clean Ge(100)-p(2×2) surface with asymmetric dimers, C atom (bonded to H, 2 C and Ru; C-C 1.44 to 1.49 Å, C-Ru 2.22 Å; one of 2 alike) of intact adsorbed Ru(EtCp)2, adsorbed at a surface density of 0.78 × 10¹⁴ per cm² by HSE06 ΔSCF on r2SCAN+rVV10 geometries (remark: its lab check passed, but had no case like this; partly dissociated, with a bond stretched by over 18%) -> C 1s binding energy (referenced to the vacuum level of the adsorbate-free surface, calibrated to one measured line) 289.03 eV
dmbd adsorbed on Al/Ru-terminated RuAl(110), dmbd: 2,3-dimethylbutadiene by optB88-vdW//rev-vdW-DF2 (remark: the same calculation in rev-vdW-DF2 missed its lab check) -> Ead (negative = bound) -2.17 eV, energy of formation from CH₄(g) and H₂(g) 3.58 eV
SiHCl₃(ads) → SiHCl₂(ads) + Cl(ads) on tetragonal MoSi₂(112) (Si termination, Cl precoverage 8.1 nm⁻²), supercell area of 1.24 nm² by harmonic transition-state theory on r2SCAN+rVV10//rev-vdW-DF2 (remark: the same calculation in rev-vdW-DF2 missed its lab check on clean surfaces' barriers; the surface itself rearranges; the layer has a lower arrangement that the search missed; the layer rearranges into a higher form than its reference, and a lower one may exist; may include a further rebuilding of the surface) -> log10 of the forward rate constant in s⁻¹ at 200 °C -20.0, log10 of the forward rate constant in s⁻¹ at 300 °C -14.5, log10 of the forward rate constant in s⁻¹ at 400 °C -10.6
amorphous HfO2 on amorphous In3GaZn2O8, Zn atom (bonded to 3 O at 1.81 to 1.94 Å; 2.4 Å from the defect's centre; 1.7 Å into the amorphous In3GaZn2O8 from the interface) at an O vacancy (charge +2; 0.1 Å into the amorphous HfO2 from the interface) in a stack by PBEsol ΔSCF on HSE06 geometries (remark: atoms' shifts narrowly missed their lab check; one small model of the interface; includes a wider rearrangement of the stack; atoms move off their sites) -> Zn 2p core-level shift relative to the same atom in the defect-free structure 1.17 eV, initial-state contribution to the Zn 2p core-level shift relative to the same atom without the defect 1.27 eV, final-state relaxation contribution to the Zn 2p BE shift vs. the same atom with no defect -0.10 eV
gas-phase dissociative ionization e⁻ + Cr(CO)4(NMe3) → Cr(CO)3(NMe3) + CO⁺ + 2 e⁻ by ωB97M-V//ωB97X-D3(BJ) (remark: not checked against measurements) -> 0 K thermochemical threshold energy 15.52 eV
2×1-reconstructed silicon (001) surface passivated with hydrogen, reaction GaCH3(g) + H* → GaH(CH3)* (insertion in a surface bond) at a surface Ge atom next to Ge, cell area 2.36 nm² by HSE06-D3(BJ)//r2SCAN+rVV10 (remark: its k-points omit Γ, so the gap may be too wide) -> computed E_LUMO − E_HOMO of the thin slab before the step (surface states counted) 2.42 eV, highest occupied level of the slab relative to the vacuum level before the reaction -5.61 eV, slab LUMO energy relative to vacuum before the reaction step -3.19 eV, computed thin-slab band gap including surface states at the transition state 1.23 eV, computed gap between the highest occupied and lowest unoccupied levels of the thin slab bearing the adsorbed products (surface states included) 2.42 eV
Ir(111), with a quarter layer of O in fcc hollows (2×2), band of the twist of CH2 bonded to C and Ir (mixed with the twist of CH2 bonded to two C; wag of CH2 bonded to C and Ir; one mode per cell) at the reacting site after the step Ru(EtCp)2 → C14H17Ru* + H* (Ru(EtCp)2 dissociates at a C-H bond of an ethyl's CH3), 1.0 nm² cell by PBEsol (remark: not checked against measurements; the product may have lower forms) -> IIR per cell (E ⊥ surface) 0.4 km/mol
rutile GeO₂ [P4₂/mnm, no. 136], cadmium substitutional on germanium, charge -1, spin 1/2, about D2h symmetry, nucleus: Cd with 6 O at 2.07 to 2.11 Å, part of the defect and with the most spin by HSE06 (remark: the isotropic part lacks core polarization) -> A_iso(¹¹¹Cd) 450 MHz, axial hyperfine parameter b of ¹¹¹Cd (defined by A∥ = a + 2b) 92.7 MHz
hydroxylated h-La₂O₃(0001) with 10.0 OH nm⁻², B atom (in B2H6; bonded to 4 H) of reacted B2H6 (rearranged), adsorbed at a surface density of 0.83 × 10¹⁴ per cm² by r2SCAN on r2SCAN+rVV10 geometries (remark: one of several forms of this termination; the surface is metastable, as it has a lower form; other products may be lower; a little less sure, as it converged slowly) -> Bader atomic charge q(B) in the core-hole final state, hole charge counted -0.03 e, adsorbate Bader electron gain in the core-hole state (overstates charge transfer) 0.20
In-Ga-Zn oxide (amorphous, 2:3:1 metal atomic ratio), In atom (bonded to 6 O at 2.08 to 2.40 Å), quenched sample no. 7, free of defects by LAK on r2SCAN geometries (remark: such values missed their lab check, which had only other elements; a learned potential made the glass) -> ¹¹⁵In C_Q 188 MHz
monoclinic HfO₂(1̄11) fluorinated to 18.3 F atoms/nm², surface Hf atom (bonded to 3 O and 3 F, and to Cl of the adsorbate; 2.1 Å below the adsorbate-free surface's top heavy atom) beside intact adsorbed TiCl4, adsorbed at a surface density of 0.76 × 10¹⁴ per cm² by r2SCAN ΔSCF on r2SCAN+rVV10 geometries (remark: its lab check passed, but had no case like this; the surface is metastable, as it has a lower form; partly dissociated, with a bond stretched by over 18%; a bond of the surface opens; less sure for a transition metal in a compound) -> ΔBE(Hf 4f7/2) vs. the substrate peak 0.79 eV, initial-state component of the Hf 4f7/2 binding energy shift with respect to the substrate line 0.70 eV, Hf 4f7/2 final-state shift vs. the substrate line 0.09 eV
alpha-Al2O3 [R-3c], Li on Al's site, net spin 0 μB at charge 0 and 1 μB at charge -1 by DD-r2SCAN (remark: a lower electronic state was found; one vibration describes it poorly; such values missed their lab check) -> electron–phonon coupling strength (Huang–Rhys factor) in charge state 0, from the geometry of charge state -1 25, effective phonon energy at charge 0, 0/-1 configuration coordinate 113 meV, electron–phonon coupling strength (Huang–Rhys factor) in charge state -1, from the geometry of charge state 0 110, effective phonon energy at charge -1, 0/-1 configuration coordinate 54 meV, 0 K emission peak width (FWHM) for capture of a CBM electron by the 0 charge state 1.40 eV
wurtzite AlN [P63mc], Ti on Al's site next to interstitial H, charge -1, Cs symmetry, local vibrational mode: the highest of 3, mainly a stretch of Ti-H by r²SCAN -> proportion of the vibrational mode's kinetic energy localised on the hydrogen of the defect 0.98, tilt of the defect H atom's oscillation direction away from the c-axis 80 degrees
the gas-phase protolysis Ta(N(CH3)2)5 + CH3CH(CH3)OH → Ta(CH3CH(CH3)O)(N(CH3)2)4 + HN(CH3)2 by PBE0-D3(BJ)//ωB97X-D3(BJ) (remark: the same calculation in ωB97M-V missed its lab check on transition metals' reaction enthalpies) -> molar reaction enthalpy ΔrH at T = 298 K -64.2 kJ/mol
S vacancy near the interface of amorphous Al₂O₃ on monolayer MoS₂, 1.5 Å into the 2D MoS₂ monolayer from interface 1, 3 Mo nearest neighbours by HSE06+D3(BJ) (remark: one site in one model; a broken-symmetry spin state; this method missed its lab check) -> ε(0/-1) − E_VBM (monolayer MoS₂) 1.40 eV, EC − ε(0/-1) for monolayer MoS₂ 0.72 eV, Et − Ev (0/-1), a-Al₂O₃ 1.93 eV, energy from the 0/-1 transition level up to the amorphous Al₂O₃ CBM 3.51 eV, ε(-1/-2) − E_VBM (monolayer MoS₂) 2.06 eV, EC − ε(-1/-2) for monolayer MoS₂ 0.06 eV
Ni(CH2CHCH2)Cp adsorbed on Ni-terminated δ-Ni2Si(100) (axes b < a < c) precovered with 13.4 Si per nm², supercell area of 1.05 nm² by rev-vdW-DF2 (remark: this method missed its lab check on clean surfaces) -> formation energy against Ni(CH2CHCH2)Cp(g) -2.26 eV